crystal & case & method & remark & ⁶⁷Zn C_Q [MHz] & η (EFG) \\
\hline
reduced-density amorphous InGaZnO$_4$ (ρ = 4.75 g cm⁻³) & Zn atom (bonded to 4 O; 3.43 Å from the defect) at interstitial H (charge -1; as H on metal; nearest metals Ga at 1.6 Å, Zn at 2.1 Å, Ga at 3.2 Å, Zn at 3.4 Å and In at 3.7 Å) & DFT-r2SCAN & such values missed their lab check; a learned potential made the glass; usually not the lowest form at this charge; the sign means little, as η is near 1 & 19.5 & 0.92 \\